- Ir5AuZn6 in Immm: DFT (r2SCAN) atomic volume 13.8 Å3/atom
- Pd6Ga2B in Fm-3m: DFT (r2SCAN) atomic volume 14.2 Å3/atom
- Sr2MnTaO6 in I4/mmm: r2SCAN+U atomic volume 12.6 Å3/atom
- K3Na3MgCl8 in R-3m: r2SCAN+rVV10 atomic volume 26.4 Å3/atom